Sc3Ag4 in I4/mmm, No. 139 / DFT-r2SCAN / plasma frequency ωp 3.32 eV / vF,rms 4.53 ×10⁵ m/s / electrical resistivity times electron MFP 21.5 ×10⁻¹⁶ Ω m² / minimum unscreened plasma frequency 2.15 eV / Drude plasma energy (maximum over directions) 3.77 eV / resistivity–mean free path product along the best axis 16.9 ×10⁻¹⁶ Ω m²
TiNbO4 in Cmmm / r2SCAN+U / plasma frequency ωp 2.51 eV / vF,rms 3.31 ×10⁵ m/s / electrical resistivity times electron MFP 26.9 ×10⁻¹⁶ Ω m² / minimum unscreened plasma frequency 2.12 eV / Drude plasma energy (maximum over directions) 3.13 eV / resistivity–mean free path product along the best axis 17.5 ×10⁻¹⁶ Ω m²
Mg4AgSn in C2/c, No. 15 / DFT-r2SCAN / plasma frequency ωp 4.55 eV / vF,rms 7.18 ×10⁵ m/s / electrical resistivity times electron MFP 18.5 ×10⁻¹⁶ Ω m² / minimum unscreened plasma frequency 3.80 eV / Drude plasma energy (maximum over directions) 5.26 eV / resistivity–mean free path product along the best axis 14.7 ×10⁻¹⁶ Ω m²
ErV2Al20 in Fd-3m / DFT-r2SCAN / plasma frequency ωp 2.70 eV / vF,rms 3.76 ×10⁵ m/s / electrical resistivity times electron MFP 28.4 ×10⁻¹⁶ Ω m²
Sr2Ta2O5N in P4/mmm, No. 123 / DFT-r2SCAN / plasma frequency ωp 3.81 eV / vF,rms 6.30 ×10⁵ m/s / electrical resistivity times electron MFP 21.3 ×10⁻¹⁶ Ω m² / minimum unscreened plasma frequency 3.70 eV / Drude plasma energy (maximum over directions) 3.87 eV / resistivity–mean free path product along the best axis 21.1 ×10⁻¹⁶ Ω m²
CuIrTe4 in C2/m / r2SCAN+rVV10 / plasma frequency ωp 3.83 eV / vF,rms 5.97 ×10⁵ m/s / electrical resistivity times electron MFP 21.9 ×10⁻¹⁶ Ω m² / minimum unscreened plasma frequency 2.47 eV / Drude plasma energy (maximum over directions) 4.52 eV / resistivity–mean free path product along the best axis 17.0 ×10⁻¹⁶ Ω m²
Sc2Pd3Cu4 in C2/m / DFT-r2SCAN / plasma frequency ωp 4.14 eV / vF,rms 4.41 ×10⁵ m/s / electrical resistivity times electron MFP 13.9 ×10⁻¹⁶ Ω m² / minimum unscreened plasma frequency 3.98 eV / Drude plasma energy (maximum over directions) 4.37 eV / resistivity–mean free path product along the best axis 12.6 ×10⁻¹⁶ Ω m²
Zr2VAlN in P4/mmm, No. 123 / DFT-r2SCAN / plasma frequency ωp 3.52 eV / vF,rms 3.20 ×10⁵ m/s / electrical resistivity times electron MFP 13.1 ×10⁻¹⁶ Ω m² / minimum unscreened plasma frequency 3.07 eV / Drude plasma energy (maximum over directions) 4.27 eV / resistivity–mean free path product along the best axis 8.87 ×10⁻¹⁶ Ω m²